r²SCAN gives the scandium–phosphorus complex (Sc_Si–P_C) in 4H-silicon carbide (lowest-energy structure taken separately for each charge) (remark: not checked against measurements) a transition level above valence band (+1/0) of 0.11 eV, a pressure coefficient of the transition level's height above the valence band (+1/0) of 3 meV/GPa and a pressure coefficient of the transition level's depth below the conduction band (+1/0) of -1 meV/GPa.